Calculated properties

F on O's site next to Mg on Si's site in α-quartz SiO2 in P3221 (charge 0, spin 1/2, about C1 symmetry) was studied in PBEsol on HSE06 geometries (remark: HSE06, which gave the structure, may spread the hole too far), where its spin population summed over all F atoms equals 0.00 electrons, its spin population summed over all Mg atoms equals -0.01 electrons, its spin population summed over all O atoms equals 1.01 electrons and its spin population summed over all Si atoms equals -0.01 electrons.